Calculated properties

According to LDA on r2SCAN+rVV10 geometries, a free-standing (101) film of 6 cation layers cut from tetragonal (P42/nmc) ZrO2 (indexed on a 3.6 × 3.6 × 5.2 Å cell, with 2 H2O taken up on each face, doped with 1 Ge for Zr per 45 Å² cell, dopants in the outermost cation layer) (remark: not checked against measurements) has an energy to incorporate germanium from rutile-structured GeO2 while expelling monoclinic ZrO2 of -0.232 eV per Ge.